Simulation summary

We ran r2SCAN on the tetragonal TiPtNiZn(100) surface [I-4m2] (5.7 Å film) and found that its E_vac − EF is 4.37 eV.
When the (110) surface of ScCo [Pm-3m] (8.7 Å film) is calculated with PBEsol (remark: doubtful), the E_vac − EF is 3.96 eV.
We ran HSE06 on the tetragonal Ta2WB2(100) surface [P4/mbm] (18.2 Å film) and found that its E_vac − EF is 4.27 eV.
We ran r2SCAN+SOC on the tetragonal TiPt2Cu(110) surface [P4/mmm] (6.8 Å film) and found that its E_vac − EF is 4.90 eV.
We ran HSEsol on the (11-20) surface of HfZrCN [P3m1] (4.8 Å film) and found that its E_vac − EF is 3.35 eV.
When neutral Sb on the Se site (Sb_Se) in a sheet of SbSe2 (48-atom cell) is calculated with MS0 (remark: doubtful), the E_vac − EF is 5.25 eV.
When the tetragonal CaLaCo4Ge4(101) surface [P4/mmm] (11.1 Å film) is calculated with PBEsol, the E_vac − EF is 4.38 eV.
We ran PBEsol on the tetragonal Sc3Pd2Cu(110) surface [P4/mmm] (9.2 Å film) and found that its E_vac − EF is 3.55 eV.
We ran HSE06 on the rhombohedral Ta3TiC4(11-20) surface [R-3m] (6.2 Å film) and found that its E_vac − EF is 4.18 eV.
We ran LDA on the rhombohedral NiAg2Al5(11-20) surface [R3m] (4.3 Å film) (remark: doubtful: the cells may differ in a second way, such as a distortion that only some of them made, so their differences needn't come from the stated change) and found that its E_vac − EF is 4.37 eV.
When the rhombohedral ScPd4Ga2Al(10-10) surface [R-3m] (6.3 Å film) is calculated with HSE12, the E_vac − EF is 3.89 eV.
We ran r2SCAN on the orthorhombic VWAsP(100) surface [Pmn21] (9.8 Å film) and found that its E_vac − EF is 4.53 eV.